{"compound": "amorphous Si3N4 with 4.3 NH2 and 4.3 NH per 100 Å² of surface", "system": "diethyl disulfide adsorbed, lateral cell area 1.16 nm², under 10 Pa of gas", "method": "transition-state theory on r2SCAN+rVV10", "remark": "not checked against measurements; one patch of a glass that a learned potential made; the slab has a lower form", "log10 of the equilibrium fractional coverage of the molecular (non-dissociated) precursor state at 250 °C, ignoring its reactions": -6.7}
{"compound": "methylated amorphous SiO2 (a model of SiOCH), with 2.8 Si-CH3 and 1.4 OH per nm²", "system": "bis(cyclopentadienyl)ruthenium adsorbed on a full inhibitor layer of bis(dimethylamino)dimethylsilane (bound by SiMe2(NMe2)2 + H* → SiC4H12N* + C2H7N; 0.7 per nm²), 1.45 nm² cell, gas at 10 Pa", "method": "transition-state theory on ωB97M-V//r2SCAN+rVV10", "remark": "not checked against measurements; one patch of a glass that a learned potential made; the slab may have a lower form; with estimated vibrations", "log10 of the equilibrium fractional coverage of the molecular (non-dissociated) precursor state at 250 °C, ignoring its reactions": -6.5}
{"compound": "clean Ru(0001)", "system": "tetrakis(tert-butoxo)hafnium adsorbed on a full inhibitor layer of aniline (bound by aniline → C6H6N* + ½ H2; 1.9 per nm²), lateral cell area 1.57 nm², under 10 Pa of gas", "method": "transition-state theory on rev-vdW-DF2//r2SCAN+rVV10", "remark": "not checked against measurements; with estimated vibrations", "log10 of the equilibrium fractional coverage of the molecular (non-dissociated) precursor state at 250 °C, ignoring its reactions": -8.4}
{"compound": "bare W(110)", "system": "pentakis(dimethylamido)tantalum adsorbed, 1.13 nm² cell, gas at 10 Pa", "method": "transition-state theory on optB88-vdW//r2SCAN+rVV10", "remark": "not checked against measurements; the adsorbed molecule has a nearly broken bond", "log10 of the equilibrium fractional coverage of the molecular (non-dissociated) precursor state at 250 °C, ignoring its reactions": -0.1}
{"compound": "a-HfO2 with an OH site density of 6.7 sites/nm²", "system": "bis(ethylcyclopentadienyl)ruthenium adsorbed on a full inhibitor layer of aniline (bound by aniline + OH* → C6H6N* + H2O; 4.2 per nm²), lateral cell area 1.19 nm², under 10 Pa of gas", "method": "transition-state theory on rev-vdW-DF2//r2SCAN+rVV10", "remark": "not checked against measurements; one patch of a glass that a learned potential made; with estimated vibrations", "log10 of the equilibrium fractional coverage of the molecular (non-dissociated) precursor state at 250 °C, ignoring its reactions": -8.6}
{"compound": "clean (100)-oriented TiN surface", "system": "(benzene)(1,3-cyclohexadiene)ruthenium adsorbed on a full inhibitor layer of butanethiol (bound by BuSH → C4H9S* + ½ H2; 5.6 per nm²), less one molecule per cell,, lateral cell area 1.78 nm², under 10 Pa of gas", "method": "transition-state theory on rev-vdW-DF2//r2SCAN+rVV10", "remark": "not checked against measurements; the reference layer relaxed to a lower form; with estimated vibrations", "log10 of the equilibrium fractional coverage of the molecular (non-dissociated) precursor state at 250 °C, ignoring its reactions": -9.5}
{"compound": "amorphous WO3 with an OH density of 4.1 nm⁻², as a model of native W oxide", "system": "MoO2Cl2 adsorbed, lateral cell area 1.46 nm², under 10 Pa of gas", "method": "transition-state theory on ωB97M-V//r2SCAN+rVV10", "remark": "not checked against measurements; one patch of a glass that a learned potential made", "log10 of the equilibrium fractional coverage of the molecular (non-dissociated) precursor state at 250 °C, ignoring its reactions": -5.8}
{"compound": "a-Al2O3 with an OH site density of 7.2 sites/nm²", "system": "dicarbonyl(methylcyclopentadienyl)(nitrosyl)molybdenum adsorbed on a full inhibitor layer of (dimethylamino)trimethylsilane (bound by SiMe3(NMe2) + H* → SiC3H9* + C2H7N; 2.7 per nm²), lateral cell area 1.11 nm², under 10 Pa of gas", "method": "transition-state theory on r2SCAN+rVV10", "remark": "not checked against measurements; one patch of a glass that a learned potential made; the slab has a lower form; with estimated vibrations", "log10 of the equilibrium fractional coverage of the molecular (non-dissociated) precursor state at 250 °C, ignoring its reactions": -7.5}
{"compound": "clean Cu(111)", "system": "HCOOH adsorbed, lateral cell area 0.88 nm², under 10 Pa of gas", "method": "transition-state theory on r2SCAN+rVV10", "log10 of the equilibrium fractional coverage of the molecular (non-dissociated) precursor state at 250 °C, ignoring its reactions": -6.4}
{"compound": "amorphous Ta2O5 with 4.7 OH per nm²", "system": "H2 adsorbed on a full inhibitor layer of (dimethylamino)trimethylsilane (bound by SiMe3(NMe2) + H* → SiC3H9* + C2H7N; 3.9 per nm²), 1.27 nm² cell, gas at 10 Pa", "method": "transition-state theory on r2SCAN+rVV10", "remark": "this method missed its lab check on layers' densities and losses; one patch of a glass that a learned potential made; the slab has a lower form", "log10 of the equilibrium fractional coverage of the molecular (non-dissociated) precursor state at 250 °C, ignoring its reactions": -7.2}
{"compound": "hydroxylated (-111) surface of monoclinic ZrO2, with 4.5 bridging OH groups per nm²", "system": "tetrakis(dimethylamido)hafnium adsorbed on a full inhibitor layer of acetic acid (bound by AcOH + OH* → C2H3O2* + H2O; 4.5 per nm²), less one molecule per cell,, lateral cell area 1.33 nm², under 10 Pa of gas", "method": "transition-state theory on ωB97M-V//r2SCAN+rVV10", "remark": "not checked against measurements; with estimated vibrations", "log10 of the equilibrium fractional coverage of the molecular (non-dissociated) precursor state at 250 °C, ignoring its reactions": -10.6}
{"compound": "clean Mo(110)", "system": "bis(cyclopentadienyl)dihydridomolybdenum adsorbed, lateral cell area 1.12 nm², under 10 Pa of gas", "method": "transition-state theory on optB88-vdW//r2SCAN+rVV10", "remark": "not checked against measurements; the adsorbed molecule has a nearly broken bond", "log10 of the equilibrium fractional coverage of the molecular (non-dissociated) precursor state at 250 °C, ignoring its reactions": 0.0}